First-principles data

Formula	Space group	System	measured	Functional	Remark	Result
gallium aluminum arsenide (GaAl2As3)	#6	neutral Al on the As site (Al(As)) (site 6 of 6), 24-atom supercell	-	optB88-vdW	-	maximum site-projected spin moment 0.000 Bohr magnetons
Sr8RhAu2 intermetallic	#12	Cu on the Au site (Cu(Au)), substituted fraction x = 1/6	-	r2SCAN+SOC	doubtful: it includes the strain energy of another functional's geometry	energy of substitution 1.92 eV
Co5Al intermetallic	#189	(10-10) facet, 7.4 Å thick	-	HSE06	doubtful: it includes the strain energy of another functional's geometry	surface energy σ 1.49 J m⁻²
RuRh2Co2Al5	P2/m	-	-	PET-OMat-S (machine-learned potential)	-	modulus of rigidity (Hill average) 110.2 GPa; E_VRH 275.8 GPa; highest Γ-point phonon frequency of the simulation cell 396.5 cm-1; excess enthalpy over a mechanical mixture of P2/m Ru3Co2Al5 and P2/m Rh3Co2Al5 -22.59 meV atom⁻¹; VRH Poisson's ratio 0.251; polycrystalline longitudinal sound velocity 6.753 km/s
rock-salt CrN	Fm-3m	Na substituting for Cr, 1 in 16	-	r2SCAN	not the ground state	density of states within about 0.4 eV of the Fermi energy 0.475 states/eV per atom; spin polarisation of the electronic states near the Fermi level 86.63 %; maximum site-projected spin moment 2.839 Bohr magnetons
LaZnSi	P63/mmc	neutral La vacancy (site 2 of 2), 36-atom cell, from the pure elements	-	r2SCAN+SOC	doubtful: it includes the strain energy of another functional's geometry	E_f 4.22 eV
yttrium scandium indium nitride (Y6ScInN8)	#10	neutral Sc self-interstitial (Sc(i)), 32-atom supercell	-	LDA	-	calculated widest band gap in the vicinity of the Fermi level 0.680 eV; calculated E_gap (HOMO-LUMO) 0.000 eV
Ba2PoMnO6	#225	-	-	r2SCAN0	not the ground state	maximum site-projected spin moment 3.142 Bohr magnetons
Ti2KCsO12I2	#5	-	-	HSE06	-	calculated band-gap energy 3.69 eV
SrGeSe3	#12	-	-	PBEsol	-	cell volume per atom 27.0 A^3/atom
hafnium zirconium oxide (Hf3ZrO8)	#25	-	-	r2SCAN	-	calculated widest band gap in the vicinity of the Fermi level 5.008 eV; calculated E_gap (HOMO-LUMO) 5.008 eV
silver gallium oxide	#33	Pb on the Ga site (Pb(Ga)), substituted fraction x = 1/8	undoped AgGaO2 (β, cristobalite structure, Pna21): band gap = 2.18 eV	r2SCAN+rVV10	-	calculated widest band gap in the vicinity of the Fermi level 1.081 eV; calculated E_gap (HOMO-LUMO) 0.000 eV
(010)-oriented Zn2HgSSe2 surface	#44	6.1 Å thick	-	HISS	-	electron affinity 3.79 eV
Hf3PtSe8	P-3m1	neutral Pt-on-Se antisite (site 4 of 4), 48-atom cell	-	HSE06+D3(BJ)	-	calculated widest band gap in the vicinity of the Fermi level 0.662 eV; calculated E_gap (HOMO-LUMO) 0.662 eV
thallium cadmium antimonide (TlCdSb)	-	(010) surface slab, approx. thickness 10 Å, In instead of the outermost Tl	-	HSE06	-	calculated smallest valence-to-conduction band gap at the same k-point 0.616 eV
ScIrO4	P21/c	(001) surface, 10.6 Å film	-	PBEsol	-	surface energy σ 1.31 J m⁻²
Hf5Fe4Pd	P4/mmm	(101) surface, 9.1 Å film	-	HSE06	-	work function φ 3.87 eV
Ca2Pt2Ga intermetallic	#2	Al on the Ga site (Al(Ga)), substituted fraction x = 1/6	-	PBEsol	-	density of states within about 0.4 eV of the Fermi energy 0.363 states/eV per atom
zirconium titanium silicide (Zr3Ti5Si4)	#6	-	-	BLYP	-	density of states within about 0.4 eV of the Fermi energy 0.710 states/eV per atom
CrZn4 intermetallic	#87	(110) facet, 12.6 Å thick	-	r2SCAN+rVV10	-	magnetic moment per atom 0.74 μB/atom
tungsten silicide (W2Si)	#140	-	-	HSE06	-	density of states within about 0.4 eV of the Fermi energy 0.464 states/eV per atom
Ru4Ni	Immm	(010) surface, 5.5 Å film	-	optB86b-vdW	doubtful: it includes the strain energy of another functional's geometry	surface energy σ 3.35 J m⁻²
SrPdTe	P63/mmc	neutral Pd-on-Te antisite, 24-atom cell	-	HISS	-	calculated widest band gap in the vicinity of the Fermi level 0.509 eV; calculated E_gap (HOMO-LUMO) 0.509 eV
thallium palladium fluoride (TlPdF3)	#221	neutral Pd-site vacancy (V(Pd)), 40-atom cell, chemical potentials of the pure elements	-	r2SCAN+SOC	-	E_f -0.65 eV